DFT results

| formula | space group | case | theory | out-of-plane strain normal to (0001) [%] |
|---|---|---|---|---|
| HgP$_2$ | P6$_3$/mmc | under biaxial strain of +2% in the (0001) plane | HSE06+D3 | -0.485 |
| Ge$_3$N$_8$Si$_3$ | R3 | under biaxial strain of +0.75% in the (0001) plane | PBEsol | -0.361 |
| titanium nitride bromide | R$\bar{3}$m | under biaxial strain of -0.75% in the (0001) plane | r2SCAN+D3(BJ) | 0.473 |
| As$_7$B$_3$Ga$_4$ | R3m | under biaxial strain of +2% in the (0001) plane | HSE06 | -0.695 |
| CdAl2SnO6 | P-3m1 | -1% biaxial strain in the (0001) plane | r2SCAN+D3(BJ) | 2.238 |
| LaHgSbS | R-3m | -2.4% biaxial strain in the (0001) plane | r2SCAN | 1.681 |
| Co$_5$Ni$_4$Rh | P3m1 | under biaxial strain of -1.5% in the (0001) plane | PBEsol | 0.955 |
| CoMn$_5$Ni | R3m | under biaxial strain of -2% in the (0001) plane | r2SCAN | 1.069 |
| GeS$_4$Sb$_2$ | R3m | under biaxial strain of -0.8% in the (0001) plane | rev-vdW-DF2 | 0.950 |
| TlCrF6 | R-3 | +1.5% biaxial strain in the (0001) plane | PBEsol | -1.187 |
| Cr$_2$HfN$_5$Ti$_2$ | R3m | under biaxial strain of +1.6% in the (0001) plane | r2SCAN | -1.012 |
| CuGeLa | P$\bar{6}$m2 | under biaxial strain of +1.5% in the (0001) plane | r2SCAN | -0.871 |
| Ac2SiI2 | P-3m1 | -1% biaxial strain in the (0001) plane | rev-vdW-DF2 | 0.865 |
| CaSiZn | P6$_3$/mmc | under biaxial strain of -1.5% in the (0001) plane | r2SCAN | 1.319 |
| AlGaN$_7$Sc$_5$ | R3m | under biaxial strain of -0.5% in the (0001) plane | r2SCAN | 0.195 |
| CrLa$_2$MgO$_6$ | R$\bar{3}$ | under biaxial strain of -1.6% in the (0001) plane | r2SCAN | 1.135 |
| LiNaTe$_2$Zn | P3m1 | under biaxial strain of +1.5% in the (0001) plane | HSE06 | -0.952 |
| AlAs$_3$Ga$_5$N$_3$ | P3m1 | under biaxial strain of +2.4% in the (0001) plane | r2SCAN | -1.094 |
| CaCdHP | P6$_3$mc | under biaxial strain of +2% in the (0001) plane | HSE06 | -1.638 |
| Mo4S3SeTe4 | P3m1 | -1.5% biaxial strain in the (0001) plane | rev-vdW-DF2 | 0.717 |
| InN$_2$PbTi$_4$ | P$\bar{6}$m2 | under biaxial strain of -3.6% in the (0001) plane | r2SCAN | 3.531 |
| ZnAl2Se4 | R-3m | +2% biaxial strain in the (0001) plane | HSE06+D3 | -1.026 |
| YZrTiNi9 | R3m | +1% biaxial strain in the (0001) plane | r2SCAN | -0.751 |
| PtS$_6$SnTi | P3m1 | under biaxial strain of -1.6% in the (0001) plane | r2SCAN+rVV10 | 1.489 |
| ZnO | P3m1 | +2.4% biaxial strain in the (0001) plane | r2SCAN | -2.423 |
| Mo$_3$W$_4$ | R$\bar{3}$m | under biaxial strain of +1.2% in the (0001) plane | r2SCAN | -1.015 |
| epsilon-titanium(II) oxide | - | under biaxial strain of -1.5% in the (0001) plane | r2SCAN | 1.001 |
| InK$_2$O$_4$Sc | P$\bar{6}$m2 | under biaxial strain of +2% in the (0001) plane | HSE06 | -0.859 |
| S$_2$Se$_4$TiZr$_2$ | P3m1 | under biaxial strain of -1% in the (0001) plane | r2SCAN+D3(BJ) | 0.464 |
| Co$_2$Fe$_2$Mn$_3$ | R3m | under biaxial strain of -0.5% in the (0001) plane | r2SCAN | 0.221 |
| As$_4$Te$_3$ | R$\bar{3}$m | under biaxial strain of -2.4% in the (0001) plane | r2SCAN+D3(BJ) | 4.208 |
| Pt$_4$S$_7$Se$_3$Zr | P3m1 | under biaxial strain of +0.8% in the (0001) plane | r2SCAN+rVV10 | -1.253 |